Simulation summary

| Formula | Space group | Theory | Result |
|---|---|---|---|
| monoclinic niobium dioxide (NbO2) | C2/m | DFT-r2SCAN | shortest Nb–O bond length 1.78 Å |
| monoclinic titanium triselenide (TiSe3) | P21/m | r2SCAN+rVV10 | smallest selenium–selenium separation d_min 2.32 Å; shortest Ti–Se bond length 2.59 Å |
| orthorhombic indium(I) tetrafluoroborate (InBF4) | Pnma | DFT-r2SCAN | shortest B–F bond length 1.39 Å; shortest In–F bond length 2.82 Å |
| monoclinic Hf2S3 | Cc | DFT-r2SCAN | shortest Hf–S bond length 2.46 Å |
| rhombohedral IrIn6O12 | R-3 | DFT-r2SCAN | shortest Ir–O bond length 1.93 Å; shortest In–O bond length 2.07 Å |
| orthorhombic AlLiCs2P2 | Ibam | r2SCAN+rVV10 | shortest Al–P bond length 2.42 Å; shortest Li–P bond length 2.67 Å; shortest Cs–P bond length 3.49 Å |
| monoclinic BiSb7Te12 | C2/m | r2SCAN+rVV10 | shortest Sb–Te bond length 2.98 Å; shortest Bi–Te bond length 3.07 Å |
| ScCrC2 | P63/mmc | DFT-r2SCAN | smallest carbon–carbon separation d_min 1.53 Å; shortest Cr–C bond length 2.03 Å; shortest Sc–C bond length 2.40 Å |
| cubic titanium pyrophosphate (TiP2O7) | Pa-3 | DFT-r2SCAN | shortest P–O bond length 1.51 Å; shortest Ti–O bond length 1.93 Å |
| orthorhombic SnGaI2Br | Cmcm | r2SCAN+rVV10 | shortest Sn–Br bond length 2.97 Å; shortest Ga–Br bond length 3.07 Å; shortest Sn–I bond length 3.15 Å |
| monoclinic beryllium diphosphide (BeP2) | C2/c | DFT-r2SCAN | shortest Be–P bond length 2.12 Å |
| rhombohedral Sb2Po2S | R-3m | r2SCAN+rVV10 | shortest Sb–S bond length 2.93 Å; shortest Sb–Po bond length 3.05 Å |
| rhombohedral aluminum monosulfide (AlS) | R-3m | r2SCAN+rVV10 | shortest Al–S bond length 2.31 Å |
| rhombohedral Sb8Te9 | R-3m | r2SCAN+rVV10 | smallest antimony–antimony separation d_min 2.91 Å; shortest Sb–Te bond length 3.00 Å |
| hexagonal RuZrAs | - | DFT-r2SCAN | shortest Ru–As bond length 2.54 Å; shortest Zr–As bond length 2.76 Å |
| orthorhombic strontium pyrotantalate (Sr2Ta2O7) | Cmc21 | DFT-r2SCAN | shortest Ta–O bond length 1.86 Å; shortest Sr–O bond length 2.48 Å |
| orthorhombic Sn2Mn3 | Pnma | DFT-r2SCAN | shortest Mn–Sn bond length 2.67 Å; smallest manganese–manganese separation d_min 2.72 Å |
| orthorhombic TaYN2 | Pnma | DFT-r2SCAN | shortest Ta–N bond length 2.02 Å; shortest Y–N bond length 2.42 Å |
| orthorhombic Ti5Te | Cmmm | DFT-r2SCAN | smallest titanium–titanium separation d_min 2.83 Å; shortest Ti–Te bond length 2.86 Å |
| rhombohedral Y8C3N | R-3m | r2SCAN+rVV10 | shortest Y–N bond length 2.45 Å; shortest Y–C bond length 2.46 Å |
| hexagonal Ba3BO3As | P63/mmc | DFT-r2SCAN | shortest B–O bond length 1.39 Å; shortest Ba–O bond length 2.74 Å; shortest Ba–As bond length 3.48 Å |
| 2H-tungsten ditelluride | P63/mmc | r2SCAN+rVV10 | shortest W–Te bond length 2.72 Å |
| orthorhombic C6H8BKN4 | Cmc21 | r2SCAN+rVV10 | shortest C–H bond length 1.08 Å; shortest B–H bond length 1.21 Å; shortest C–N bond length 1.34 Å; shortest K–H bond length 2.64 Å |
| tetragonal Cr2Sc2Ba3As2O5 | I4/mmm | DFT-r2SCAN | shortest Sc–O bond length 1.98 Å; shortest Cr–As bond length 2.56 Å; shortest Ba–O bond length 2.69 Å |
| orthorhombic MoOF2 | Immm | r2SCAN+U+rVV10 | shortest Mo–O bond length 1.89 Å; shortest Mo–F bond length 2.07 Å |
| U2SbN2 | I4/mmm | DFT-r2SCAN | shortest U–N bond length 2.26 Å; shortest U–Sb bond length 3.38 Å |
| tetragonal NbCu2YSr2O8 | P4/mmm | DFT-r2SCAN | shortest Cu–O bond length 1.95 Å; shortest Nb–O bond length 1.95 Å; shortest Y–O bond length 2.42 Å; shortest Sr–O bond length 2.77 Å |
| monoclinic SnTl3Cl7 | Cm | r2SCAN+rVV10 | shortest Sn–Cl bond length 2.44 Å; shortest Tl–Cl bond length 2.82 Å |
| tetragonal BiLa2N | P4/nmm | r2SCAN+rVV10 | shortest La–N bond length 2.27 Å; shortest La–Bi bond length 3.41 Å |
| orthorhombic Ag2ErTbSe4 | Cmm2 | DFT-r2SCAN | shortest Ag–Se bond length 2.71 Å; shortest Er–Se bond length 2.83 Å; shortest Tb–Se bond length 2.86 Å |
| tetragonal Ir2NaP2 | I4/mmm | DFT-r2SCAN | shortest Ir–P bond length 2.34 Å; shortest Na–P bond length 3.25 Å |
| ZnFeIrO6 | P-31c | DFT-r2SCAN | shortest Fe–O bond length 1.85 Å; shortest Ir–O bond length 1.94 Å; shortest Zn–O bond length 2.10 Å |